ωB97M-V/SMD//B3LYP-D4 predicts that the aqueous oxidation of the Si-H bond of Si(OH)-H on an edge of a ten-atom cage cut from silicon and capped with H, as on a (100) face (a cluster model of silicon) by H2O2 with F⁻ (3 additional explicit water molecules, 1 M preassociated etchant, stepwise oxidation) (remark: this method missed its lab check; the change with temperature is unreliable) has a Gibbs energy barrier at 80 °C (largest rise from the reactants or any minimum reached first) of 103.7 kJ/mol and a log10 of the Eyring rate per bond in s⁻¹ (80 °C, 1 mol/L of preassociated etchant) of -2.5.
ωB97M-V/SMD//B3LYP-D4 gives aqueous Si-Ge scission with HF as the etching species (Si(GeH<sub>3</sub>)(OH)F-GeH<sub>3</sub> cluster for SiGe) (1 M etchant, 3 more waters treated explicitly, associative channel) (remark: this method missed its lab check; the change with temperature is unreliable; ωB97M-V's barriers for Ge and SiGe are far above those from measured etch rates) a Gibbs energy barrier at 80 °C (largest rise from the reactants or any minimum reached first) of 66.2 kJ/mol and a log10 of the Eyring rate per bond in s⁻¹ (80 °C, 1 mol/L of etchant) of 3.1.
ωB97M-V/SMD//B3LYP-D4 gives aqueous-phase Si–Cl cleavage through HF attack on a Si(SiH<sub>3</sub>)<sub>3</sub>–Cl cluster representing silicon after halogen etching (1 M etchant, 6 more waters treated explicitly, associative channel) (remark: this method missed its lab check; the change with temperature is unreliable; rough, as its top isn't a saddle) a Gibbs energy barrier at 80 °C (largest rise from the reactants or any minimum reached first) of 40.4 kJ/mol and a log10 of the Eyring rate per bond in s⁻¹ (80 °C, 1 mol/L of etchant) of 6.9.
ωB97M-V/SMD//B3LYP-D4 gives Ta–O bond cleavage in TaO(OH)<sub>2</sub>-OTaO(OH)<sub>2</sub> (Ta<sub>2</sub>O<sub>5</sub> cluster model) by HF<sub>2</sub>⁻ and NH<sub>4</sub>⁺ in aqueous solution (reactants plus 3 explicit H2O, preformed etchant complex conc. 1 M, incoming group attaches to the metal first) (remark: this method missed its lab check; the change with temperature is unreliable; rough, as its top isn't a saddle; the metal has fewer neighbors than in many solids, so may react far more easily than its film; the metal may hold too few waters; ωB97M-V's barriers on metals are below measured ones; forms with a further bridge, which can be much lower, were left out) a Gibbs energy barrier at 80 °C (largest rise from the reactants or any minimum reached first) of 62.9 kJ/mol and a log10 of the Eyring rate per bond in s⁻¹ (80 °C, 1 mol/L of preassociated etchant) of 3.6.
ωB97M-V/SMD//B3LYP-D4 gives the aqueous Sc(OH)F(H<sub>2</sub>O)-OSc(OH)<sub>2</sub>(H<sub>2</sub>O) + OH⁻ reaction (Sc–O cleavage, Sc<sub>2</sub>O<sub>3</sub> cluster model) (explicit solvation by 3 extra waters, 1 molar etchant, hydrolytic mechanism) (remark: this method missed its lab check; the change with temperature is unreliable; the metal has fewer neighbors than in many solids, so may react far more easily than its film; the metal may hold too few waters; ωB97M-V's barriers on metals are below measured ones; forms with a further bridge, which can be much lower, were left out) a Gibbs energy barrier at 80 °C (largest rise from the reactants or any minimum reached first) of 32.7 kJ/mol and a log10 of the Eyring rate per bond in s⁻¹ (80 °C, 1 mol/L of etchant) of 8.0.
ωB97M-V/SMD//B3LYP-D4 predicts that the aqueous cleavage of the Si-Ge bond of Si(OH)2F-GeH3 (a cluster model of SiGe) by F⁻ (3 further explicit waters, etchant at 1 mol/L, associative path) (remark: this method missed its lab check; the change with temperature is unreliable; ωB97M-V's barriers for Ge and SiGe are far above those from measured etch rates) has a Gibbs energy barrier at 80 °C (largest rise from the reactants or any minimum reached first) of 42.0 kJ/mol and a log10 of the Eyring rate per bond in s⁻¹ (80 °C, 1 mol/L of etchant) of 6.7.
ωB97M-V/SMD//B3LYP-D4 gives aqueous Si-O scission with H<sub>3</sub>PO<sub>4</sub> as the etching species (SiF<sub>3</sub>-OSiH<sub>3</sub> cluster for SiO<sub>2</sub>) (1 M etchant, 4 more waters treated explicitly, associative channel) (remark: this method missed its lab check; the change with temperature is unreliable) a Gibbs energy barrier at 80 °C (largest rise from the reactants or any minimum reached first) of 50.8 kJ/mol, a log10 of the Eyring rate per bond in s⁻¹ (80 °C, 1 mol/L of etchant) of 5.4, a Gibbs energy barrier at 160 °C (largest rise from the reactants or any minimum reached first) of 68.3 kJ/mol and a log10 of the Eyring rate per bond in s⁻¹ (160 °C, 1 mol/L of etchant) of 4.7.
ωB97M-V/SMD//B3LYP-D4 gives aqueous Ge-O scission with HF as the etching species (Ge(OH)<sub>3</sub>-OGe(OH)<sub>3</sub> cluster for GeO<sub>2</sub>) (1 M etchant, 4 more waters treated explicitly, associative channel) (remark: this method missed its lab check; the change with temperature is unreliable) a Gibbs energy barrier at 80 °C (largest rise from the reactants or any minimum reached first, even off the path) of 46.5 kJ/mol and a log10 of the Eyring rate per bond in s⁻¹ (80 °C, 1 mol/L of etchant) of 6.0.
ωB97M-V/SMD//B3LYP-D4 predicts that the wet-etch step in which aqueous HF<sub>2</sub>⁻ with NH<sub>4</sub>⁺ cleaves the Ge-Ge bond of Ge(OH)<sub>3</sub>-GeH<sub>3</sub> (cluster model of Ge) (extra explicit H2O: 3, etchant: 1 mol/L, preassociated, mechanism: associative) (remark: this method missed its lab check; the change with temperature is unreliable; ωB97M-V's barriers for Ge and SiGe are far above those from measured etch rates) has a Gibbs energy barrier at 80 °C (largest rise from the reactants or any minimum reached first) of 158.8 kJ/mol and a log10 of the Eyring rate per bond in s⁻¹ (80 °C, 1 mol/L of preassociated etchant) of -10.6.
ωB97M-V/SMD//B3LYP-D4 gives the aqueous cleavage of the Si-N bond of Si(OH)3-NHSiH3 (a cluster model of silicon nitride) by OH⁻ (6 further explicit waters, etchant at 1 mol/L, associative path) (remark: this method missed its lab check; the change with temperature is unreliable; ωB97M-V's Si-N barriers are far below those from measured etch rates) a Gibbs energy barrier at 80 °C (largest rise from the reactants or any minimum reached first) of 65.3 kJ/mol and a log10 of the Eyring rate per bond in s⁻¹ (80 °C, 1 mol/L of etchant) of 3.2.
ωB97M-V/SMD//B3LYP-D4 gives the aqueous cleavage of the Si-O bond of Si(OH)2-O in the ring Si(OH)2O(SiH2O) (a cluster model of strained SiO2) by HO2⁻ (keeping its O-O bond) (3 further explicit waters, etchant at 1 mol/L, associative path) (remark: this method missed its lab check; the change with temperature is unreliable; another of the molecules may react from a side branch more easily) a Gibbs energy barrier at 80 °C (largest rise from the reactants or any minimum reached first) of 35.9 kJ/mol and a log10 of the Eyring rate per bond in s⁻¹ (80 °C, 1 mol/L of etchant) of 7.6.
ωB97M-V/SMD//B3LYP-D4 predicts that the aqueous cleavage of the Si-O bond of Si(OH)3-OAs(OH)2 (a cluster model of arsenic-doped oxide) by HF with H3PO4 (3 further explicit waters, etchant at 1 mol/L, its parts already together, associative path) (remark: this method missed its lab check; the change with temperature is unreliable) has a Gibbs energy barrier at 80 °C (largest rise from the reactants or any minimum reached first) of 65.3 kJ/mol, a log10 of the Eyring rate per bond in s⁻¹ (80 °C, 1 mol/L of preassociated etchant) of 3.2, a Gibbs energy barrier at 160 °C (largest rise from the reactants or any minimum reached first) of 84.3 kJ/mol and a log10 of the Eyring rate per bond in s⁻¹ (160 °C, 1 mol/L of preassociated etchant) of 2.8.
ωB97M-V/SMD//B3LYP-D4 gives the reaction of neutral HF with SiF<sub>3</sub>-CH<sub>2</sub>Cl in water that breaks the Si-C bond (cluster model of an as-made or post-plasma low-k film) (1 M etchant, 3 more waters treated explicitly, associative channel) (remark: this method missed its lab check; the change with temperature is unreliable) a Gibbs energy barrier at 80 °C (largest rise from the reactants or any minimum reached first) of 135.6 kJ/mol and a log10 of the Eyring rate per bond in s⁻¹ (80 °C, 1 mol/L of etchant) of -7.2.
ωB97M-V/SMD//B3LYP-D4 gives H<sub>3</sub>PO<sub>4</sub>-assisted hydrolysis of the Si–O bond in SiF<sub>3</sub>-OAl(OH)<sub>2</sub>(H<sub>2</sub>O) (aluminum silicate cluster model) in aqueous solution (1 M etchant, 3 more waters treated explicitly, associative channel) (remark: this method missed its lab check; the change with temperature is unreliable; the metal has fewer neighbors than in many solids, so may react far more easily than its film; the metal may hold too few waters; forms with a further bridge, which can be much lower, were left out) a Gibbs energy barrier at 80 °C (largest rise from the reactants or any minimum reached first) of 47.3 kJ/mol, a log10 of the Eyring rate per bond in s⁻¹ (80 °C, 1 mol/L of etchant) of 5.9, a Gibbs energy barrier at 160 °C (largest rise from the reactants or any minimum reached first) of 50.4 kJ/mol and a log10 of the Eyring rate per bond in s⁻¹ (160 °C, 1 mol/L of etchant) of 6.9.
ωB97M-V/SMD//B3LYP-D4 gives the aqueous cleavage of the Si-O bond of Si((CH2)3NH2)(OH)2-OSiH3 (a cluster model of a low-k film or a silane's monolayer) by H3PO4 (3 further explicit waters, etchant at 1 mol/L, associative path) (remark: this method missed its lab check; the change with temperature is unreliable) a Gibbs energy barrier at 80 °C (largest rise from the reactants or any minimum reached first) of 55.5 kJ/mol, a log10 of the Eyring rate per bond in s⁻¹ (80 °C, 1 mol/L of etchant) of 4.7, a Gibbs energy barrier at 160 °C (largest rise from the reactants or any minimum reached first) of 63.4 kJ/mol and a log10 of the Eyring rate per bond in s⁻¹ (160 °C, 1 mol/L of etchant) of 5.3.
ωB97M-V/SMD//B3LYP-D4 predicts that F⁻-induced Si–Ge bond scission in the SiGe model cluster SiF<sub>3</sub>-Ge(GeH<sub>3</sub>)<sub>3</sub> in water (1 M etchant, 3 more waters treated explicitly, associative channel) (remark: this method missed its lab check; the change with temperature is unreliable; rough, as its top isn't a saddle; ωB97M-V's barriers for Ge and SiGe are far above those from measured etch rates) has a Gibbs energy barrier at 80 °C (largest rise from the reactants or any minimum reached first) of 41.8 kJ/mol and a log10 of the Eyring rate per bond in s⁻¹ (80 °C, 1 mol/L of etchant) of 6.7.